Compound  Symmetry  Theory  Drude plasma energy ħΩ_p [eV]  RMS Fermi velocity [×10⁵ m/s]  Resistivity–mean free path product (ρλ) [×10⁻¹⁶ Ω m²]  Lowest plasma frequency ω_p [eV]  Maximum plasma frequency [eV]  ρλ along the most favorable axis [×10⁻¹⁶ Ω m²]
Sc4InC2S  P-6m2  r²SCAN  3.12  5.88  42.1  0.17  3.82  28.1